Relaxed structures from a DFT study of an ordered monolayer of the amine C8H19N (R-NH2 → RNH2*, R = octyl) on bare RuO2(110)

They can include metastable forms, forms that only their symmetry keeps from distorting, and reference structures, such as a clean host or a free molecule. Many lattices were held, and may come from another functional. Learned potentials proposed many of the starting structures, and made any amorphous part.

A slab (16 C, 38 H, 2 N, 24 O and 12 Ru atoms), relaxed in rev-vdW-DF2 with the first 12 atoms held:
92
Lattice="5.1393 -3.4846 0 3.544 5.2269 0 0 0 42" pbc="T T F"
O 2.57 -1.742 1
O 0 0 1
Ru 3.855 -2.614 2.229
O 4.937 -1.017 2.229
Ru 1.285 -0.871 2.229
O 2.367 0.725 2.229
Ru 4.342 0.871 2.229
O 6.316 1.017 2.229
Ru 1.772 2.613 2.229
O 3.747 2.759 2.229
O 2.57 -1.742 3.457
O 0 0 3.457
O 4.344 0.872 4.136
O 1.774 2.614 4.136
Ru 2.57 -1.741 5.401
O 4.542 -1.603 5.387
Ru 5.629 -0.002 5.356
O 1.97 0.142 5.388
O 6.715 1.6 5.395
Ru 3.058 1.742 5.356
O 4.141 3.347 5.394
Ru 3.543 5.226 5.421
O 4.344 0.868 6.589
O 1.775 2.612 6.59
O 2.568 -1.732 7.333
O 5.149 -3.458 7.372
Ru 6.903 -0.85 8.516
Ru 4.34 0.897 8.51
Ru 3.834 -2.579 8.633
O 4.925 -0.979 8.583
Ru 1.316 -0.87 8.633
O 2.382 0.753 8.598
O 6.311 1.027 8.575
O 3.729 2.778 8.562
O 5.194 -3.401 9.741
O 6.058 3.404 9.889
H 5.637 -0.646 10.644
H 3.673 2.005 10.623
N 6.641 -0.837 10.709
N 4.258 1.167 10.702
H 5.169 1.546 11.002
H 1.549 1.675 11.043
H 7.336 1.103 11.075
H 2.786 -0.26 11.156
C 7.303 0.142 11.61
C 3.645 0.211 11.661
H 3.225 3.348 11.717
H 4.34 -0.627 11.835
H 5.81 0.99 12.932
H 2.32 1.397 12.889
C 6.695 0.339 13.001
C 3.238 0.804 13.008
H 6.341 -0.614 13.435
H 4.002 1.508 13.388
H 8.158 1.865 13.399
H 2.228 -0.991 13.667
C 7.697 1.015 13.941
C 2.958 -0.26 14.068
H 3.383 3.798 14.171
H 3.882 -0.832 14.283
H 6.222 2.197 14.975
H 1.525 0.981 15.095
C 7.067 1.533 15.236
C 2.417 0.374 15.349
H 5.822 -0.189 15.713
H 3.167 1.094 15.736
H 7.799 2.172 15.765
H 4.839 3.901 16.077
C 6.572 0.459 16.208
C 2.045 -0.605 16.458
H 2.275 3.28 16.483
H 2.929 -1.206 16.739
H 5.09 1.688 17.195
H 0.627 0.725 17.398
C 5.957 1.059 17.475
C 1.489 0.098 17.695
H 6.689 1.748 17.941
H 4.785 -0.664 18.042
H 2.25 0.801 18.084
H 3.851 3.667 18.416
C 5.516 0.024 18.508
H 6.383 -0.601 18.788
C 4.602 4.378 18.813
H 5.466 3.762 19.126
H 4.03 1.264 19.522
H 4.746 -2.994 19.742
C 4.908 0.643 19.766
C 0.483 -0.117 20.025
H 5.637 1.291 20.281
H 4.586 -0.13 20.481
H 1.228 0.565 20.467
H 3.709 4.408 20.811

A slab (16 C, 38 H, 2 N, 24 O and 12 Ru atoms), relaxed in rev-vdW-DF2 with the first 12 atoms held:
92
Lattice="5.1393 -3.4846 0 3.544 5.2269 0 0 0 42" pbc="T T F"
O 2.57 -1.742 1
O 0 0 1
Ru 3.855 -2.614 2.229
O 4.937 -1.017 2.229
Ru 1.285 -0.871 2.229
O 2.367 0.725 2.229
Ru 4.342 0.871 2.229
O 6.316 1.017 2.229
Ru 1.772 2.613 2.229
O 3.747 2.759 2.229
O 2.57 -1.742 3.457
O 0 0 3.457
O 4.331 0.857 4.127
O 1.764 2.598 4.134
Ru 5.61 -0.003 5.349
O 4.535 -1.615 5.411
O 1.962 0.129 5.413
O 6.707 1.59 5.377
Ru 3.061 1.725 5.353
O 4.136 3.333 5.38
Ru 6.106 3.471 5.408
Ru 3.536 5.213 5.425
O 6.908 -0.869 6.561
O 4.348 0.875 6.598
O 6.079 3.422 7.342
O 3.505 5.164 7.379
Ru 1.743 2.556 8.444
O 2.334 0.681 8.517
Ru 4.299 0.815 8.543
O 4.924 -1.059 8.551
Ru 7.345 2.572 8.644
O 3.701 2.692 8.636
O 6.268 0.941 8.651
Ru 4.818 4.284 8.651
O 3.53 5.193 9.739
O 6.103 3.474 9.903
H 3.671 -0.41 10.676
N 4.074 0.55 10.657
H 2.292 1.694 10.779
H 5.005 0.562 11.136
H 6.276 2.255 11.323
H 7.477 1.179 11.41
C 3.175 1.452 11.407
H 3.718 2.396 11.587
N 6.63 1.48 11.911
H 1.975 0.012 12.482
C 2.682 0.831 12.716
H 4.081 -2.268 13.119
H 6.292 -1.166 13.104
H 3.541 0.371 13.24
C 7.007 2.038 13.218
H 5.135 3.069 13.524
C 2.027 1.874 13.619
H 7.634 1.301 13.752
H 2.743 2.705 13.76
C 5.777 2.343 14.062
H 5.186 1.415 14.161
H 0.878 0.541 14.892
C 1.615 1.36 14.997
H 3.084 -1.37 15.359
H 5.262 -0.612 15.391
C 6.113 2.882 15.448
H 2.498 0.919 15.501
C 6.173 -1.015 15.874
H 6.893 -0.174 15.911
H 6.836 2.198 15.937
H 4.158 3.713 15.873
C 4.888 3.029 16.349
H 4.38 2.049 16.431
H 5.131 -2.291 17.286
C 5.84 -1.441 17.303
H 4.328 0.062 17.64
H 2.136 -0.676 17.662
C 5.231 3.543 17.745
H 1.618 1.669 17.798
C 5.248 -0.301 18.134
H 5.954 0.551 18.126
H 6.015 2.897 18.186
H 3.229 4.203 18.231
C 4.036 3.599 18.693
H 3.619 2.58 18.82
H 4.215 -1.527 19.613
C 4.935 -0.694 19.576
H 1.253 -0.028 19.924
H 5.847 -1.017 20.105
H 4.502 0.148 20.141
C 4.38 4.185 20.062
H 5.186 3.584 20.523
H 7.495 1.345 20.561
C 3.179 4.244 21.005
H 2.79 3.233 21.213
H 3.439 4.708 21.968

A slab (16 C, 38 H, 2 N, 24 O and 12 Ru atoms), relaxed in rev-vdW-DF2 with the first 12 atoms held:
92
Lattice="5.1393 -3.4846 0 3.544 5.2269 0 0 0 42" pbc="T T F"
O 2.57 -1.742 1
O 0 0 1
Ru 3.855 -2.614 2.229
O 4.937 -1.017 2.229
Ru 1.285 -0.871 2.229
O 2.367 0.725 2.229
Ru 4.342 0.871 2.229
O 6.316 1.017 2.229
Ru 1.772 2.613 2.229
O 3.747 2.759 2.229
O 2.57 -1.742 3.457
O 0 0 3.457
O 4.329 0.855 4.138
O 1.76 2.596 4.139
O 4.537 -1.618 5.412
Ru 5.619 -0.01 5.36
O 1.96 0.127 5.412
O 6.706 1.586 5.363
Ru 3.047 1.731 5.361
O 4.135 3.33 5.369
Ru 6.106 3.467 5.396
Ru 3.537 5.212 5.418
O 6.914 -0.859 6.604
O 4.333 0.86 6.591
O 6.071 3.397 7.325
O 3.484 5.133 7.365
O 4.895 -1.083 8.53
O 2.34 0.642 8.479
Ru 4.305 0.801 8.512
Ru 1.712 2.515 8.53
O 6.266 0.925 8.645
Ru 7.33 2.549 8.634
Ru 4.81 4.25 8.616
O 3.692 2.663 8.656
O 3.495 5.122 9.723
O 2.628 -1.674 9.884
H 2.044 0.984 10.445
H 5.401 0.214 10.655
N 4.494 0.689 10.705
N 1.703 1.913 10.725
H 3.818 -0.025 11.016
H 4.72 2.753 11.039
H 2.492 2.432 11.115
H 4.817 -1.842 11.253
C 4.641 1.844 11.648
C 5.79 -1.777 11.76
H 0.737 -0.431 11.983
H 6.693 1.254 12.015
H 3.748 1.897 12.288
H 5.795 -0.894 12.41
C 0.792 0.462 12.631
C 5.866 1.746 12.565
H 6.231 2.771 12.759
H 2.873 -0.04 13.026
H 5.017 -3.038 13.251
C 2.001 0.374 13.567
H 4.991 0.121 13.719
C 5.575 1.042 13.896
H 2.299 1.382 13.914
H 7.532 0.141 14.077
H 4.904 1.681 14.501
H 4.798 3.776 14.454
C 6.811 0.687 14.718
C 1.708 -0.5 14.789
H 3.683 -1.333 15.048
H 7.33 1.613 15.028
H 0.934 -0.002 15.404
H 5.995 -1.092 15.627
C 2.928 -0.796 15.656
C 6.489 -0.156 15.95
H 3.407 0.157 15.951
H 3.316 2.461 16.188
H 5.742 0.375 16.57
H 5.671 2.667 16.627
C 2.566 2.99 16.808
C 2.62 -1.612 16.912
H 4.586 -2.471 17.118
H 3.055 3.925 17.138
H 1.884 -1.067 17.535
C 3.866 -1.91 17.743
H 1.773 1.187 17.698
H 4.365 -0.957 17.99
C 2.231 2.136 18.032
H 4.236 1.337 18.338
H 6.596 -0.836 18.633
H 6.661 1.573 18.828
C 3.443 1.844 18.911
C 7.139 2.544 19.032
H 3.875 2.776 19.312
H 4.53 -2.879 19.583
H 6.47 3.109 19.701
H 3.182 1.2 19.766

A slab (16 C, 38 H, 2 N, 24 O and 12 Ru atoms), relaxed in rev-vdW-DF2 with the first 12 atoms held:
92
Lattice="0.9744 6.9692 0 -5.1393 3.4846 0 0 0 42" pbc="T T F"
O 0 0 1
O -2.569 1.742 1
Ru -1.285 0.871 2.229
O -0.202 2.467 2.229
Ru -3.854 2.613 2.229
O -2.772 4.21 2.229
Ru -0.797 4.356 2.229
Ru -3.367 6.098 2.229
O -1.393 6.244 2.229
O -3.962 7.986 2.229
O 0 0 3.457
O -2.569 1.742 3.457
O -0.795 4.362 4.125
O -3.365 6.1 4.133
Ru 0.476 3.497 5.349
Ru -2.569 1.743 5.43
O -0.601 1.887 5.39
Ru -5.136 3.49 5.408
O -3.164 3.624 5.392
Ru -2.068 5.221 5.351
O -0.993 6.833 5.401
O -3.563 8.576 5.399
O -0.799 4.35 6.607
O -3.368 6.105 6.55
O -5.126 3.501 7.346
O -2.557 1.759 7.378
Ru -3.351 6.119 8.423
O -0.157 2.493 8.63
O -2.767 4.254 8.593
Ru -0.791 4.374 8.563
O -1.398 6.252 8.578
O -3.958 7.981 8.601
Ru -1.243 0.871 8.656
Ru -3.869 2.65 8.66
O -2.539 1.784 9.731
O 0.952 6.927 9.906
N -0.726 4.495 10.716
H -0.06 5.268 10.907
H -0.309 3.618 11.056
H -2.726 3.97 11.082
H -2.385 5.718 11.073
C -2.012 4.735 11.421
H -1.287 0.882 11.49
H -3.171 2.227 12.309
H -2.59 7.481 12.337
N -0.53 7.82 12.49
C -1.907 8.233 12.775
C -1.914 4.735 12.946
H -0.84 1.465 12.968
H -3.957 4.082 13.2
H -3.758 5.837 13.174
H -1.475 3.774 13.28
H -1.233 5.542 13.272
C -3.308 4.9 13.563
H -4.177 7.67 14.343
C -2.109 8.296 14.282
H -3.972 9.415 14.281
H -2.455 2.14 14.692
H -1.708 7.366 14.723
C -3.553 8.496 14.731
C -3.348 4.937 15.093
H -0.072 2.543 15.22
H -0.261 0.791 15.268
H -2.907 4.007 15.496
H -2.71 5.755 15.467
C -4.769 5.102 15.639
H -0.396 6.153 16.339
C -3.671 8.551 16.254
H -0.583 4.404 16.377
H -3.045 9.378 16.638
H -3.231 7.631 16.683
C 0.04 5.23 16.765
H -1.588 2.767 17.242
C -4.863 5.161 17.165
H -0.806 7.99 17.277
H -4.241 5.99 17.546
H -4.428 4.242 17.599
C -1.158 1.843 17.67
C -0.063 5.275 18.29
H -2.122 4.634 18.391
H -1.915 6.383 18.368
H 0.367 4.348 18.713
H 0.571 6.094 18.676
C -1.497 5.452 18.793
C -1.266 1.887 19.192
H -2.31 2.012 19.523
H -0.881 0.96 19.645
H -0.68 2.718 19.61
C -1.627 5.487 20.315
H -2.678 5.61 20.622
H -1.054 6.322 20.749
H -1.255 4.557 20.772

A slab (16 C, 38 H, 2 N, 36 O and 18 Ru atoms), relaxed in rev-vdW-DF2 with the first 18 atoms held:
110
Lattice="7.7089 -5.2269 0 3.544 5.2269 0 0 0 42" pbc="T T F"
O 5.139 -3.485 1
O 2.57 -1.742 1
O 0 0 1
Ru 6.424 -4.356 2.229
O 7.507 -2.76 2.229
Ru 3.855 -2.614 2.229
O 4.937 -1.017 2.229
Ru 1.285 -0.871 2.229
Ru 6.911 -0.871 2.229
O 8.886 -0.725 2.229
O 2.367 0.725 2.229
Ru 4.342 0.871 2.229
O 6.316 1.017 2.229
Ru 1.772 2.613 2.229
O 3.747 2.759 2.229
O 5.139 -3.485 3.457
O 2.57 -1.742 3.457
O 0 0 3.457
O 9.465 -2.629 4.132
O 6.899 -0.889 4.131
O 4.335 0.85 4.129
Ru 3.06 1.723 5.343
O 7.095 -3.362 5.427
Ru 8.173 -1.747 5.351
O 4.536 -1.617 5.407
O 9.273 -0.153 5.384
Ru 5.62 -0.015 5.356
O 1.962 0.127 5.406
O 6.704 1.584 5.367
Ru 8.669 1.727 5.427
O 4.135 3.329 5.367
Ru 6.106 3.469 5.403
Ru 3.536 5.208 5.423
O 1.77 2.611 6.545
O 6.905 -0.858 6.606
O 4.35 0.865 6.589
O 6.073 3.414 7.327
O 8.623 1.667 7.374
O 3.498 5.147 7.371
Ru 1.748 2.537 8.419
O 7.492 -2.822 8.499
O 2.322 0.667 8.503
Ru 4.284 0.814 8.518
O 4.892 -1.068 8.562
Ru 6.859 -0.952 8.552
O 8.833 -0.827 8.638
Ru 9.927 0.796 8.626
O 3.71 2.694 8.601
O 6.252 0.93 8.695
Ru 7.299 2.574 8.666
Ru 4.829 4.265 8.661
O 8.647 1.711 9.751
O 3.547 5.2 9.766
O 2.573 -1.73 9.963
H 6.948 -2.438 10.613
N 6.793 -1.421 10.677
H 3.448 -0.275 10.665
N 3.952 0.643 10.664
H 2.685 2.358 10.67
H 5.828 -1.352 11.028
H 8.699 -0.64 11.094
H 4.865 0.533 11.117
H 6.943 1.162 11.337
C 3.188 1.689 11.403
C 7.752 -0.807 11.63
H 5.014 2.775 11.654
H 3.267 4.467 11.948
H 2.39 1.21 11.995
C 7.222 0.504 12.179
C 4.129 2.521 12.267
H 9.172 1.369 12.429
H 7.95 -1.515 12.458
H 3.994 -1.996 12.734
H 6.316 0.309 12.788
C 3.536 3.821 12.806
C 8.261 1.217 13.038
H 1.945 -0.553 13.141
H 4.48 1.893 13.111
H 8.022 -3.881 13.327
H 2.607 3.625 13.375
C 4.229 -2.67 13.583
C 0.996 -0.673 13.699
H 8.558 0.564 13.882
H 6.196 -1.864 13.974
H 6.818 2.413 14.121
C 0.521 0.691 14.197
H 4.481 -0.001 14.289
C 5.243 -2.014 14.517
H 2.483 1.521 14.603
H 4.792 3.92 14.571
H 7.263 -4.653 14.723
H 8.49 -1.843 14.81
C 4.781 -0.684 15.108
C 1.52 1.379 15.131
H 5.479 -2.715 15.341
H 6.754 0.16 15.359
C 8.736 -2.503 15.663
H 3.865 -0.846 15.709
H 5.068 2.025 15.769
C 5.846 -0.003 15.969
H 1.741 0.708 15.984
H 2.98 3.618 16.054
H 7.785 -2.657 16.205
C 9.738 -1.799 16.577
C 5.379 1.325 16.563
H 6.149 -0.688 16.783
H 9.349 -0.83 16.931
H 6.175 1.814 17.147
H 4.512 1.18 17.228
H 2.256 2.814 17.464

A slab (16 C, 38 H, 2 N, 36 O and 18 Ru atoms), relaxed in rev-vdW-DF2 with the first 18 atoms held:
110
Lattice="-1.5952 8.7116 0 -6.1137 -3.4846 0 0 0 42" pbc="T T F"
O 0 0 1
O -2.569 1.742 1
O -5.139 3.484 1
O -6.316 -1.017 2.229
Ru -4.341 -0.871 2.229
O -2.367 -0.726 2.229
Ru -1.285 0.871 2.229
O -4.937 1.017 2.229
Ru -3.854 2.613 2.229
O -2.772 4.21 2.229
Ru -6.424 4.356 2.229
Ru -0.797 4.356 2.229
O -5.341 5.952 2.229
Ru -3.367 6.098 2.229
O -1.393 6.244 2.229
O 0 0 3.457
O -2.569 1.742 3.457
O -5.139 3.484 3.457
O -4.33 -0.851 4.13
O -6.899 0.894 4.129
O -3.349 6.114 4.128
Ru -5.631 0.022 5.345
Ru -4.629 6.974 5.341
Ru -6.102 -3.466 5.417
O -1.957 -0.123 5.417
O -4.53 1.62 5.418
Ru -2.56 1.76 5.424
O -0.592 1.9 5.369
O -7.098 3.362 5.417
Ru -5.127 3.502 5.42
O -3.157 3.641 5.368
Ru -2.07 5.241 5.356
O -5.726 5.383 5.365
O -4.335 -0.866 6.541
O -0.801 4.362 6.6
O -3.36 6.091 6.59
O -6.061 -3.389 7.352
O -2.51 1.849 7.365
O -5.073 3.577 7.357
Ru -4.289 -0.76 8.409
O -2.334 -0.621 8.482
Ru -6.844 0.967 8.54
O -4.879 1.104 8.51
Ru -3.314 6.222 8.523
O -1.341 6.33 8.526
Ru -1.215 0.97 8.644
Ru -6.365 4.459 8.637
O -5.288 6.078 8.643
O -6.233 -0.911 8.655
Ru -3.789 2.732 8.655
O -2.705 4.34 8.7
O -6.102 -3.469 9.826
O -2.55 1.775 9.78
O -5.143 3.499 9.831
H -6.181 2.185 10.631
N -3.266 6.653 10.637
H -2.348 -1.29 10.74
N -6.606 1.231 10.676
H -2.354 7.127 10.762
H -4.818 0.154 10.947
H -3.457 4.615 11.142
H -1.422 4.779 11.103
H -0.417 1.867 11.21
H -5.686 5.784 11.313
C -5.736 0.379 11.528
C -3.563 5.595 11.636
C -6.382 -0.907 12.037
H -2.381 3.066 12.101
C -4.983 5.711 12.163
H -5.403 0.991 12.388
H -5.248 3.601 12.378
H -2.846 5.658 12.476
H -5.643 -1.37 12.714
H -2.203 0.692 12.714
C -1.583 2.757 12.8
H -7.487 4.686 12.797
H -5.076 6.643 12.757
C -5.344 4.5 13.016
C -2.037 1.467 13.491
H -1.476 3.557 13.56
C -6.747 4.559 13.611
H -4.115 2.024 13.688
H -7.008 2.426 13.789
H -4.606 4.386 13.833
H -1.224 1.09 14.137
H -3.862 -0.46 14.248
H -6.837 5.459 14.248
C -3.305 1.632 14.329
C -7.074 3.321 14.441
H -3.117 7.021 14.361
C -3.773 0.342 15.008
H -5.879 0.801 15.001
H -3.134 2.405 15.104
C -2.329 6.835 15.117
H -6.292 3.186 15.211
H -2.597 4.695 15.168
H -5.667 -1.619 15.723
H -3.001 -0.001 15.722
C -5.112 0.49 15.732
H -4.821 5.752 15.815
H -2.374 7.694 15.815
C -2.65 5.544 15.874
C -5.577 -0.783 16.437
H -5.04 1.316 16.465
C -4.02 5.562 16.549
H -1.863 5.358 16.629
H -6.562 -0.644 16.91
H -4.24 4.604 17.046
H -4.867 -1.092 17.221
H -4.077 6.356 17.311

A slab (16 C, 38 H, 2 N, 36 O and 18 Ru atoms), relaxed in rev-vdW-DF2 with the first 18 atoms held:
110
Lattice="7.7089 -5.2269 0 3.544 5.2269 0 0 0 42" pbc="T T F"
O 5.139 -3.485 1
O 2.57 -1.742 1
O 0 0 1
Ru 6.424 -4.356 2.229
O 7.507 -2.76 2.229
Ru 3.855 -2.614 2.229
O 4.937 -1.017 2.229
Ru 1.285 -0.871 2.229
Ru 6.911 -0.871 2.229
O 8.886 -0.725 2.229
O 2.367 0.725 2.229
Ru 4.342 0.871 2.229
O 6.316 1.017 2.229
Ru 1.772 2.613 2.229
O 3.747 2.759 2.229
O 5.139 -3.485 3.457
O 2.57 -1.742 3.457
O 0 0 3.457
O 6.894 -0.89 4.129
O 4.331 0.847 4.13
O 1.758 2.592 4.131
Ru 8.173 -1.748 5.344
Ru 3.06 1.719 5.347
O 7.096 -3.362 5.419
O 4.531 -1.62 5.419
O 9.27 -0.157 5.368
Ru 5.617 -0.015 5.356
O 1.961 0.12 5.419
O 6.702 1.583 5.367
Ru 8.671 1.724 5.421
O 4.135 3.326 5.368
Ru 6.104 3.465 5.419
Ru 3.532 5.208 5.418
O 9.473 -2.619 6.544
O 6.903 -0.867 6.596
O 4.35 0.863 6.596
O 8.621 1.637 7.36
O 6.052 3.382 7.355
O 3.479 5.129 7.356
Ru 1.72 2.5 8.416
O 7.468 -2.861 8.488
O 4.883 -1.112 8.53
Ru 6.853 -0.993 8.532
O 2.306 0.634 8.477
Ru 4.266 0.766 8.531
Ru 9.907 0.76 8.645
Ru 7.323 2.495 8.638
O 3.675 2.648 8.64
Ru 4.759 4.254 8.636
O 8.824 -0.857 8.656
O 6.238 0.89 8.695
O 8.668 1.712 9.804
O 6.109 3.465 9.818
O 3.546 5.222 9.794
H 3.457 -0.431 10.618
N 6.797 -1.4 10.658
N 3.927 0.504 10.663
H 2.288 1.829 10.718
H 7.479 -2.164 10.772
H 5.886 -1.88 10.763
H 4.826 0.406 11.146
H 6.869 0.639 11.223
H 4.599 2.961 11.154
H 9.175 -0.367 11.269
C 3.083 1.47 11.409
C 7.063 -0.349 11.677
C 3.903 2.634 11.943
C 8.509 -0.397 12.149
H 3.239 3.491 12.133
H 2.548 0.937 12.218
H 6.384 -0.489 12.54
H 7.417 -4.386 12.631
H 8.61 1.713 12.551
H 2.947 -1.81 12.727
H 8.687 -1.359 12.671
C 8.846 0.767 13.078
H 5.228 1.354 13.125
C 4.698 2.322 13.214
C 6.764 -4.444 13.525
H 1.679 -0.824 13.468
C 5.722 3.416 13.525
H 6.851 -2.332 13.988
H 10.55 -0.179 14.02
H 8.191 0.735 13.971
H 4.007 2.199 14.069
H 1.505 1.997 14.178
H 4.716 -0.998 14.4
C 7.067 -3.297 14.488
C 6.385 3.268 14.892
C 8.499 -3.28 15.023
H 3.486 0.101 15.037
H 6.826 2.258 14.983
C 3.917 -0.91 15.165
H 6.368 -3.353 15.345
H 8.594 -1.162 15.442
H 0.998 0.99 15.542
H 5.612 3.332 15.683
H 3.224 3.19 15.819
C 8.757 -2.115 15.981
H 6.42 -0.041 16.065
C 4.536 -1.022 16.558
C 2.446 3.106 16.596
H 4.96 -2.035 16.687
H 7.999 -2.14 16.785
C 5.614 0.03 16.815
H 5.196 1.047 16.754
H 2.631 2.17 17.15
H 10.293 -1.283 17.297
H 3.736 -0.929 17.316
H 6.072 -0.086 17.809

A slab (8 C, 19 H, 1 N, 24 O and 12 Ru atoms), relaxed in rev-vdW-DF2 with the first 12 atoms held:
64
Lattice="0.9744 6.9692 0 -5.1393 3.4846 0 0 0 42" pbc="T T F"
O 0 0 1
O -2.569 1.742 1
Ru -1.285 0.871 2.229
O -0.202 2.467 2.229
Ru -3.854 2.613 2.229
O -2.772 4.21 2.229
Ru -0.797 4.356 2.229
Ru -3.367 6.098 2.229
O -1.393 6.244 2.229
O -3.962 7.986 2.229
O 0 0 3.457
O -2.569 1.742 3.457
O -0.804 4.345 4.131
O -3.377 6.086 4.124
Ru -2.1 5.226 5.344
Ru -4.647 6.954 5.345
O -0.606 1.871 5.41
O -3.175 3.613 5.409
O -1.004 6.822 5.381
Ru 0.967 6.956 5.41
O -3.568 8.56 5.381
Ru -1.6 8.702 5.434
O -0.808 4.353 6.553
O -3.359 6.104 6.59
O 0.944 6.916 7.348
O -1.625 8.658 7.388
Ru -0.822 4.301 8.429
O -0.22 2.428 8.524
Ru -3.397 6.053 8.534
O -2.784 4.176 8.555
O -1.416 6.167 8.645
O -4.012 7.937 8.617
Ru -0.307 7.769 8.669
Ru -2.934 9.556 8.664
O -1.616 8.667 9.742
O -5.115 3.512 9.931
H -0.683 3.723 10.579
N -3.506 5.841 10.66
H -4.158 5.038 10.777
H -2.576 5.501 10.931
H -3.32 7.877 11.125
C -3.862 7.005 11.517
C -0.222 3.788 11.596
H -2.988 3.146 11.753
H -0.356 4.832 11.935
H -0.962 1.807 12.106
C -0.992 2.835 12.512
H -3.494 6.813 12.544
C -2.447 3.257 12.711
H -2.48 4.331 12.985
H -4.16 9.83 12.977
H -0.479 2.809 13.494
H -2.152 8.353 13.542
C -3.172 2.46 13.793
C -3.656 9.857 13.963
H -1.268 5.942 14.146
H -4.664 3.948 14.286
H -4.389 7.942 14.645
H -2.638 2.571 14.757
C 0.708 5.516 14.965
C -0.75 5.95 15.12
H -0.818 6.977 15.517
H -1.306 5.287 15.803
H -3.926 9.038 15.948

A slab (8 C, 19 H, 1 N, 24 O and 12 Ru atoms), relaxed in rev-vdW-DF2 with the first 12 atoms held:
64
Lattice="5.1393 -3.4846 0 3.544 5.2269 0 0 0 42" pbc="T T F"
O 2.57 -1.742 1
O 0 0 1
Ru 3.855 -2.614 2.229
O 4.937 -1.017 2.229
Ru 1.285 -0.871 2.229
O 2.367 0.725 2.229
Ru 4.342 0.871 2.229
O 6.316 1.017 2.229
Ru 1.772 2.613 2.229
O 3.747 2.759 2.229
O 2.57 -1.742 3.457
O 0 0 3.457
O 4.335 0.857 4.124
O 1.764 2.6 4.132
Ru 5.614 -0.004 5.346
Ru 3.061 1.727 5.345
O 4.534 -1.614 5.412
O 1.962 0.131 5.408
O 6.708 1.592 5.382
O 4.136 3.336 5.378
Ru 6.105 3.474 5.411
Ru 3.537 5.216 5.43
O 4.341 0.876 6.584
O 1.778 2.608 6.561
O 6.073 3.438 7.349
O 3.51 5.167 7.386
Ru 6.868 -0.912 8.447
O 4.906 -1.057 8.514
Ru 4.305 0.817 8.516
O 2.335 0.7 8.554
O 6.27 0.962 8.612
O 3.695 2.692 8.644
Ru 7.339 2.583 8.655
Ru 4.818 4.29 8.671
O 8.653 1.709 9.742
O 2.581 -1.726 9.924
H 6.313 -1.024 10.562
N 4.151 0.629 10.642
H 3.64 -0.272 10.757
H 3.499 1.372 10.92
H 5.986 1.533 11.103
C 5.367 0.714 11.496
C 6.151 -0.589 11.582
H 1.522 0.143 11.709
H 4.569 -2.03 11.968
H 7.156 -0.346 11.975
C 5.503 -1.676 12.442
H 5.056 0.988 12.52
C 1.295 0.622 12.678
H 5.68 3.268 13.023
H 2.253 0.995 13.097
H 3.373 4.342 13.156
H 5.223 -1.226 13.416
C 0.726 -0.433 13.623
C 5.281 3.697 13.962
H 3.881 2.083 14.292
H 6.245 1.096 14.396
H 2.604 -1.073 14.48
H 0.377 0.048 14.557
C 4.703 2.584 14.838
C 5.746 1.552 15.267
H 4.236 3.031 15.735
H 5.297 0.74 15.861
H 6.533 2.02 15.88

A slab (8 C, 19 H, 1 N, 24 O and 12 Ru atoms), relaxed in rev-vdW-DF2 with the first 12 atoms held:
64
Lattice="5.1393 -3.4846 0 3.544 5.2269 0 0 0 42" pbc="T T F"
O 2.57 -1.742 1
O 0 0 1
Ru 3.855 -2.614 2.229
O 4.937 -1.017 2.229
Ru 1.285 -0.871 2.229
O 2.367 0.725 2.229
Ru 4.342 0.871 2.229
O 6.316 1.017 2.229
Ru 1.772 2.613 2.229
O 3.747 2.759 2.229
O 2.57 -1.742 3.457
O 0 0 3.457
O 4.335 0.862 4.133
O 1.767 2.603 4.126
Ru 5.632 -0.012 5.347
Ru 3.046 1.742 5.349
O 4.533 -1.607 5.404
O 1.967 0.132 5.408
O 6.707 1.597 5.38
Ru 8.677 1.736 5.409
O 4.14 3.338 5.384
Ru 6.108 3.478 5.429
O 6.91 -0.866 6.588
O 4.35 0.869 6.564
O 8.649 1.707 7.346
O 6.089 3.437 7.383
Ru 4.308 0.836 8.45
O 2.345 0.696 8.523
Ru 1.747 2.569 8.523
O 4.916 -1.035 8.569
O 6.274 0.959 8.642
O 3.711 2.711 8.601
Ru 4.774 4.338 8.649
Ru 7.397 2.557 8.671
O 6.084 3.455 9.735
O 5.155 -3.458 9.921
H 3.685 0.561 10.579
N 1.655 2.425 10.669
H 1.087 1.569 10.822
H 6.219 -0.257 10.955
H 3.6 3.153 11.004
C 2.92 2.423 11.463
C 3.562 1.046 11.581
H 3.573 -1.81 11.802
H 1.784 -0.126 12.008
H 4.578 1.191 11.992
C 2.77 0.082 12.467
H 2.699 2.78 12.485
C 3.47 -1.246 12.746
H 6.765 1.2 13
H 4.494 -1.058 13.128
H 2.571 0.595 13.429
H 5.184 3.074 13.446
C 6.242 3.145 13.768
C 6.799 1.738 13.969
H 7.873 1.796 14.239
H 6.46 -1.077 14.317
H 2.681 -1.551 14.74
H 4.972 0.901 14.768
C 6.046 0.943 15.036
C 6.581 -0.475 15.233
H 2.516 3.02 15.484
H 6.051 -1.002 16.043
H 6.097 1.493 15.993
